DFT results

According to r2SCAN+rVV10, a (0 1 0)-oriented Ta2Ti3C5 surface in Immm, #71 (8.7 Å thin film) has a surface energy per unit area of 2.0 J/m².

According to PBEsol+DMFT, a neutral Rh-on-Pt antisite in Fe4RhPt in F-43m (24-atom cell) has a largest paramagnetic-state d-shell local moment at long times of 2.045 μ_B and a largest instantaneous d-electron local moment of 2.499 μ_B.

At the PET-OMat-S (machine-learned potential) level, RhNiSi4 in R-3m, #166 shows a modulus of rigidity (Hill average) of 29.41 GPa, an isotropic Young's modulus in the Voigt–Reuss–Hill (VRH) scheme of 82.91 GPa, a C11 of 190.9 GPa, a C12 of 121.6 GPa, a C13 of 140.5 GPa and a C33 of 189.1 GPa.

At the HSE06 level, the (11-20) surface of Li4BaAs2 in R-3m (11.1 Å film) shows a computed smallest valence-to-conduction band gap at the same k-point of 1.577 eV.

According to vdW-DF-cx, Zr4Se2TeS5 in Cm, #8 has a conduction-band effective mass of 0.55 mₑ.

According to r2SCAN, a neutral vacant platinum site in Hf2VPtN in P4/mmm, #123 (30-atom simulation cell) (remark: doubtful: two programs disagree under PBEsol) has a density of states within about 0.4 eV of the Fermi energy of 0.475 states/eV per atom and a maximum spin magnetic moment on a single atom of 1.293 μ_B.

According to SCAN, a sheet of WReSe2S2 has a computed electronic band gap of 0.0 eV.

According to PBEsol+DMFT, V4FeS4 in I4/m, #87 has a largest paramagnetic-state d-shell local moment at long times of 1.815 μ_B and a largest instantaneous d-electron local moment of 2.253 μ_B.

According to HSE12s, a (11-20)-oriented VHfNbC3 surface in P3m1, #156 (6.2 Å thin film) (remark: doubtful: it includes the strain energy of another functional's geometry) has a surface energy per unit area of 3.3 J/m².

According to PET-OMat-S (machine-learned potential), CaTi2In4 in I4/mmm, #139 has a K_0 of 60 GPa.

According to HSE06, substitutional iodine on the selenium site (site 2 of 2) in Pt3Se4 in R-3m, #166 (substituted fraction x = 1/16) (remark: doubtful: it includes the strain energy of another functional's geometry) has a substitution energy E_sub of 0.4 eV.

According to r2SCAN, a neutral F vacancy in NaBaGaF6 in P312 (27-atom cell) has a net μ_spin per cell of 1 μ_B and a maximum spin magnetic moment on a single atom of 0.153 μ_B.

At the HSE12 level, SrMg2F6 in P-31m, #162 shows a computed smallest valence-to-conduction band gap at the same k-point of 10.09 eV.

According to optB86b-vdW, Sc3FeAg2 in Cmmm, #65 (remark: doubtful: it includes the strain energy of another functional's geometry) has an enthalpy of formation of -0.3 eV atom⁻¹.

According to HSE06, Sn substituting for Ga in YPd5Ga in P4/mmm (1 in 4) has a substitution energy E_sub of 0.0 eV.

According to mBEEF, substitutional phosphorus on the carbon site (site 2 of 2) in TiNbC in R3m, #160 (substituted fraction x = 1/8) (remark: doubtful: it includes the strain energy of another functional's geometry) has a substitution energy E_sub of 1.0 eV.

At the PET-OMat-S (machine-learned potential) level, Pd2CuIn in I4/mmm, #139 shows a K_0 of 135 GPa.

According to HSE06, Ti substituting for Hf (site 1 of 2) in Hf4C2SbAs in P-6m2 (1 in 16) has a density of states within about 0.4 eV of the Fermi energy of 0.362 states/eV per atom.

At the PBEsol level, VTaCSi in P-3m1 shows a density of states within about 0.4 eV of the Fermi energy of 0.455 states/eV per atom.

At the r2SCAN level, Ti3SiO8 in Immm, #71 shows a K_0 of 248 GPa.

At the rVV10 level, Ta3WSe8 in Cm shows a density of states within about 0.4 eV of the Fermi energy of 0.504 states/eV per atom.

According to PBEsol+D3, a neutral selenium-on-magnesium antisite in MgSe2 in R-3m, #166 (supercell of 24 atoms, under selenium-rich conditions) (remark: doubtful: it includes the strain energy of another functional's geometry) has an energy of formation of 1.5 eV.

According to r2SCAN, a neutral carbon-on-nickel antisite in NiCN2 in Cmcm, #63 (32-atom simulation cell) has a computed widest DOS gap near the Fermi level E_F of 0.345 eV and a computed E_LUMO − E_HOMO of 0.308 eV.

At the r2SCAN+D3(BJ) level, substitutional tellurium on the sulfur site (site 1 of 4) in Ga5Al3Se4S4 in P3m1, #156 (substituted fraction x = 1/12) shows a lattice constant a of 3.682 angstrom, a unit-cell edge length c of 32.09 angstrom, an avg. dopant–NN distance (3 neighbors) of 2.629 angstrom and a relative change in volume per atom of 1.931 %.

At the optB88-vdW level, substitutional zinc on the aluminum site (site 1 of 2) in RuNiCu2Al4 in Amm2, #38 (substituted fraction x = 1/16) (remark: doubtful: it includes the strain energy of another functional's geometry) shows a substitution energy E_sub of 0.6 eV.

According to PBE0, a neutral vacant oxygen site (site 2 of 8) in Mg3In2SnO8 in Cm, #8 (28-atom simulation cell) has a computed E_LUMO − E_HOMO of 1.805 eV.

At the PBEsol level, substitutional hafnium on the calcium site (16-fold site) in Ca3Au2Ga7 in C2/m, #12 (substituted fraction x = 1/9) shows a lattice constant a of 9.528 angstrom, a lattice parameter b of 5.496 angstrom, a unit-cell edge length c of 9.224 angstrom, an avg. dopant–NN distance (16 neighbors) of 3.205 angstrom and a relative change in volume per atom of -2.192 %.

According to HISS, a (1 0 1)-oriented Ti5AlPb2 surface in I4/mcm, #140 (11.6 Å thin film) has a density of states within about 0.2 eV of the Fermi energy of 0.573 states/eV per atom.

According to HSE06, a (1 0 0)-oriented Mg3WRh4 surface in I4/mmm, #139 (8.7 Å thin film) has a work function of 4.4 eV.

According to SevenNet-0 (machine-learned potential), FeCu4Pd4 in I4/mmm has a V/N of 13 Å³ per atom.

According to PBEsol, Ti3Ni in P4/mmm, #123 has a V/N of 15 Å³ per atom.

At the HSE06 level, La2Sb4O8BrCl in I4/mmm shows a crystal density of 6.196 g cm⁻³, a mean nearest-neighbour distance of 2.361 angstrom, a lattice constant a of 5.448 angstrom, a unit-cell edge length c of 18.21 angstrom, a mean Cl–neighbor distance (20 nearest neighbors) of 3.551 angstrom and a mean Br–neighbor distance (20 nearest neighbors) of 3.551 angstrom.